PdHgIn4 (P4/mmm)
functional: r2SCAN
remark: without LO-TO splitting
highest optical phonon frequency at Γ: 158 1/cm

LiCu₂TaSeS₃ (Cm)
functional: MACE-MPA-0 (machine-learned potential)
volume per atom: 24.4 Å3/atom

LaAg₃O₄ (Pm3̄n), constrained to the LaCu₃O₄ lattice
functional: MS1
D(E) averaged from about 0.4 eV below to about 0.4 eV above EF: 0.285 states/eV per atom

Sc3Ge4 (Cmcm)
functional: optB88-vdW
remark: doubtful: it includes the strain energy of another functional's geometry
formation energy: -0.72 eV atom⁻¹